Computed values

Crystal & Symmetry & System & Theory & Remark & Result \\
\hline
hexagonal lanthanum sesquioxide & - & chromium substituting for lanthanum (CrLa), charge +1, spin 1, about C3v symmetry, nucleus: La with 7 O at 2.36 to 2.67 Å, 3.98 Å from the atom with the most spin, mean of 6 alike & PBEsol on HSE06 geometries & - & net spin on the atom (in its Voronoi cell) 0.002 electrons \\
ordered Hf$_{0.5}$Zr$_{0.5}$O$_2$ & #7 & lanthanum–yttrium complex (LaZr–YZr), polar orthorhombic phase, Hf and Zr in alternate (001) planes, charge -1, spin 1/2, about C1 symmetry, nucleus: Hf with 7 O at 2.03 to 2.29 Å, 4.04 Å from the atom with the most spin & PBEsol on HSE06 geometries & this charge is never the stable one & net spin on the atom (in its Voronoi cell) 0.008 electrons \\
baddeleyite-type hafnium(IV) oxide & - & lanthanum–zirconium complex (LaHf–ZrHf), charge 0, spin 1/2, about C1 symmetry, nucleus: Hf with 7 O at 2.00 to 2.29 Å, 2.1 Å from the atom with the most spin & HSE06 & - & net spin on the atom (in its Voronoi cell) -0.013 electrons; net s spin on the atom (in its PAW sphere) -0.001 electrons; net d spin on the atom (in its PAW sphere) -0.013 electrons \\
4H-carborundum & - & fluorine–scandium complex (FC–ScSi), 4H polytype, charge +1, spin 1/2, on the hexagonal site of C and the quasi-cubic site of Si, about Cs symmetry, nucleus: Si with 4 C at 1.87 to 1.90 Å, 2.92 Å from the atom with the most spin, mean of 2 alike & HSE06 & - & net spin on the atom (in its Voronoi cell) 0.018 electrons; net s spin on the atom (in its PAW sphere) 0.003 electrons; net p spin on the atom (in its PAW sphere) 0.005 electrons; net d spin on the atom (in its PAW sphere) 0.004 electrons \\
elemental silicon & - & gold–germanium complex (AuSi–GeSi), charge 0, spin 3/2, about C3v symmetry, nucleus: Si with 3 Si at 2.35 Å and 1 Ge at 2.38 Å, 3.96 Å from the atom with the most spin, mean of 3 alike & PBEsol on HSE06 geometries & the ground state is unsure & net spin on the atom (in its Voronoi cell) 0.046 electrons \\
gallium monophosphide & - & vacancy–hydrogen complex (V$_{Ga}$–H$_{i}$), charge -1, spin 1/2, about Cs symmetry, nucleus: P with 3 Ga at 2.35 to 2.36 Å, with the most spin & PBEsol on HSE06 geometries & - & net spin on the atom (in its Voronoi cell) 0.415 electrons \\
germanium & - & antimony–vacancy pair (SbGe–VGe), at the measured lattice, charge -2, spin 1/2, about Cs symmetry, nucleus: Ge with 4 Ge at 2.45 to 2.46 Å, 4.28 Å from the atom with the most spin, mean of 2 alike & r2SCAN on HSE06 geometries & probably depends on the cell's size & net spin on the atom (in its Voronoi cell) 0.018 electrons \\
cubic yttrium sesquioxide & #206 & vacancy–hydrogen complex (V$_{Y}$–H$_{i}$), charge -1, spin 1/2, on the Y site with 6 O at a mean 2.28 Å, about C1 symmetry, nucleus: Y with 6 O at 2.19 to 2.31 Å, 2.29 Å from the atom with the most spin & r2SCAN on HSE06 geometries & this charge is never the stable one & net spin on the atom (in its Voronoi cell) -0.012 electrons \\
bixbyite diindium trioxide & - & carbon substituting for oxygen (CO), charge +3, spin 1/2, about C1 symmetry, nucleus: C with 2 O at 1.28 Å and 1 In at 2.12 Å, part of the defect, 2.12 Å from the atom with the most spin & r2SCAN on HSE06 geometries & this charge is never the stable one & net spin on the atom (in its Voronoi cell) 0.071 electrons \\
alpha-aluminum(III) oxide & - & gallium–yttrium complex (GaAl–YAl), charge -1, spin 1/2, about C1 symmetry, nucleus: Ga with 4 O at 1.88 to 2.23 Å, part of the defect and with the most spin & DD-PBE0 on HSE06 geometries & this charge is never the stable one & net spin on the atom (in its Voronoi cell) 0.420 electrons \\
hafnon (hafnium(IV) silicate) & - & yttrium substituting for hafnium (YHf), charge 0, spin 1/2, about C1 symmetry, nucleus: Hf with 8 O at 2.04 to 2.29 Å, 2.11 Å from the atom with the most spin & r2SCAN on HSE06 geometries & the defect's images may have set the spin's place & net spin on the atom (in its Voronoi cell) -0.011 electrons \\